[HSE] 1T-hafnium disulphide (P-3m1, No. 164), Ru in an interstitial position: nearest-neighbour Ru–S distance, charge state +2 = 2.44 Å, nearest-neighbour Ru–S distance, charge state 0 = 2.32 Å, nearest-neighbour Ru–S distance, charge state -1 = 2.31 Å